crystal, system, functional, remark, energy relative to the most stable structure found for this film [meV per cation]
"free-standing HfO2 slab (parent phase: polar orthorhombic Pca21, orientation: (011), cation layers: 5)", "polar axis c, bare", r²SCAN+rVV10, not checked against measurements; includes the effect of the field from its faces' net charge; it may have no barrier to the lower form; only metastable, 34
T-phase (P42/nmc) ZrO2 (101) film with 5 layers of metal ions and vacuum on both sides, "indexed on a 3.6 × 3.6 × 5.2 Å cell, at +3% biaxial strain, bare", r²SCAN+rVV10, not checked against measurements; it may have no barrier to the lower form; only metastable, 5